DFT results

Within PBEsol on HSE06 geometries, the beryllium-boron pair (Be_{Al}–B_{Al}) in wurtzite aluminium nitride (space group P6_3mc, hexagonal) (charge 0, spin 1/2, about C1 symmetry, nucleus: N with 1 B at 1.60 Å and 2 Al at 1.95 to 1.96 Å, with the most spin) is found to have a ¹⁴N isotropic hyperfine coupling constant of 19.9 MHz, a ¹⁴N dipolar HFCC A_dip (A∥ = A_iso + 2A_dip) of 31.7 MHz, a ¹⁴N NQCC of 4.18 MHz and a Voronoi spin population of the atom of 0.679 electrons.
Within HSE06, a chromium-for-boron substitution (Cr_{B}) in boron nitride (space group F-43m, cubic) (charge +1, spin 1, about Td symmetry, nucleus: N with 3 B at 1.56 Å and 1 Cr at 1.77 Å, 1.77 Å from the atom with the most spin, mean of 4 alike) is found to have a ¹⁴N isotropic hyperfine coupling constant of -4.36 MHz, a ¹⁴N dipolar HFCC A_dip (A∥ = A_iso + 2A_dip) of -1.14 MHz, a ¹⁴N NQCC of -0.53 MHz, an EFG asymmetry parameter η of 0.00, a Voronoi spin population of the atom of -0.019 electrons and a s-orbital spin population in the atom's PAW sphere of -0.004 electrons.
Within PBEsol on HSE06 geometries, the scandium-manganese pair (Sc_{Ga}–Mn_{Ga}) in hexagonal gallium mononitride (charge -1, spin 5/2, about Cs symmetry, nucleus: N with 3 Ga at 1.90 to 1.91 Å and 1 Mn at 2.07 Å, 2.07 Å from the atom with the most spin) is found to have a ¹⁴N isotropic hyperfine coupling constant of 1.42 MHz, a ¹⁴N dipolar HFCC A_dip (A∥ = A_iso + 2A_dip) of 0.37 MHz, a ¹⁴N NQCC of -1.32 MHz and a Voronoi spin population of the atom of 0.089 electrons.
Within DD-PBE0 on HSE06 geometries, the nitrogen-calcium pair (N_{O}–Ca_{Hf}) in monoclinic hafnium(IV) oxide (charge -2, spin 1/2, on the O site with 4 Hf at a mean 2.20 Å, about C1 symmetry, nucleus: N with 3 Hf at 2.14 to 2.19 Å and 1 Ca at 2.48 Å, part of the defect and with the most spin) is found to have a ¹⁴N isotropic hyperfine coupling constant of 17.1 MHz, a ¹⁴N dipolar HFCC A_dip (A∥ = A_iso + 2A_dip) of 37.0 MHz, a ¹⁴N NQCC of 6.00 MHz and a Voronoi spin population of the atom of 0.829 electrons.
Within HSE06, a mercury-for-silicon substitution (Hg_{Si}) in beta-trisilicon tetranitride (charge -1, spin 1/2, about Cs symmetry, nucleus: N with 2 Si at 1.68 to 1.69 Å and 1 Hg at 2.16 Å, with the most spin) is found to have a ¹⁴N isotropic hyperfine coupling constant of 30.4 MHz, a ¹⁴N dipolar HFCC A_dip (A∥ = A_iso + 2A_dip) of 24.3 MHz, a ¹⁴N NQCC of 4.81 MHz, an EFG asymmetry parameter η of 0.86, a Voronoi spin population of the atom of 0.471 electrons and a s-orbital spin population in the atom's PAW sphere of 0.017 electrons.
N on P's site next to interstitial H in zinc-blende InP (space group F-43m) (charge 0, spin 1/2, about C3v symmetry, nucleus: N with 1 H at 1.03 Å and 3 In at 2.23 Å, part of the defect, 3.35 Å from the atom with the most spin) was studied in DD-PBE0 on HSE06 geometries, where its ¹⁴N isotropic hyperfine coupling constant equals 55.6 MHz, its ¹⁴N dipolar HFCC A_dip (A∥ = A_iso + 2A_dip) equals 3.00 MHz, its ¹⁴N NQCC equals 0.12 MHz and its Voronoi spin population of the atom equals 0.059 electrons.
The nitrogen-aluminum pair (N_{O}–Al_{Y}) in cubic yttrium sesquioxide (space group Ia-3, cubic) (charge +2, spin 1/2, on the Y site with 6 O at a mean 2.28 Å, about C1 symmetry, nucleus: N with 1 O at 1.39 Å, 1 Al at 1.92 Å and 1 Y at 2.39 Å, part of the defect and with the most spin) was studied in DD-PBE0 on HSE06 geometries, where its ¹⁴N isotropic hyperfine coupling constant equals 30.8 MHz, its ¹⁴N dipolar HFCC A_dip (A∥ = A_iso + 2A_dip) equals 39.3 MHz, its ¹⁴N NQCC equals -6.67 MHz and its Voronoi spin population of the atom equals 0.770 electrons.
The aluminum-aluminum pair (Al_{Si}–Al_{Si}) in sinoite (disilicon dinitride oxide) (charge -1, spin 1/2, about C1 symmetry, nucleus: N with 2 Si at 1.68 to 1.70 Å and 1 Al at 1.82 Å, 2.85 Å from the atom with the most spin) was studied in DD-PBE0 on HSE06 geometries, where its ¹⁴N isotropic hyperfine coupling constant equals 5.95 MHz, its ¹⁴N dipolar HFCC A_dip (A∥ = A_iso + 2A_dip) equals 1.75 MHz, its ¹⁴N NQCC equals -1.52 MHz and its Voronoi spin population of the atom equals 0.031 electrons.
The nitrogen-aluminum pair (N_{O}–Al_{Hf}) in hafnium zirconate (space group Pc, monoclinic) (polar orthorhombic phase, Hf and Zr in alternate (001) planes, charge -1, spin 1/2, on the O site with 2 Hf and 1 Zr at a mean 2.11 Å, about C1 symmetry, nucleus: N with 1 Al at 1.97 Å, 1 Hf at 2.23 Å and 1 Zr at 2.25 Å, part of the defect and with the most spin) was studied in r2SCAN on HSE06 geometries (remark: this charge is never the stable one; in a test radical the isotropic part was over 25% off the all-electron value), where its ¹⁴N isotropic hyperfine coupling constant equals 47.4 MHz and its ¹⁴N dipolar HFCC A_dip (A∥ = A_iso + 2A_dip) equals 37.9 MHz.